Calculated properties

Formula & Symmetry & Functional & on-site magnetic moment m_Ru [μB] & on-site magnetic moment m_O [μB] \\
\hline
yttrium scandium ruthenium oxide (YScRuO$_6$) & P$\bar{3}$1c & r2SCAN & 1.13 & 0.06 \\